- Al₄SbSiTe₃ in C2/m: a fit to the RPA's screening (on r2SCAN's bands) screening wavenumber 1.13 Å⁻¹
- Hg₈Mg₂SeS₉ in P1: a fit to the RPA's screening (on r2SCAN's bands) screening wavenumber 1.26 Å⁻¹
- triclinic V₂Sr₂O₇: a fit to the RPA's screening (on r2SCAN's bands) screening wavenumber 1.36 Å⁻¹
- delafossite CuGaO2 in R-3m: a fit to the RPA's screening (on r2SCAN's bands) screening wavenumber 1.41 Å⁻¹
- Zn₄CdTe₄S in Imm2: a fit to the RPA's screening (on r2SCAN's bands) screening wavenumber 1.18 Å⁻¹
- MgCaBaH₆ in R3: a fit to the RPA's screening (on r2SCAN's bands) screening wavenumber 1.15 Å⁻¹
- ordered In₀.₇₅Ga₀.₂₅N in I-42m: a fit to the RPA's screening (on r2SCAN's bands) screening wavenumber 1.33 Å⁻¹
- Sr2Nb2SiO7 in Pmc21: a fit to the RPA's screening (on r2SCAN's bands) screening wavenumber 1.35 Å⁻¹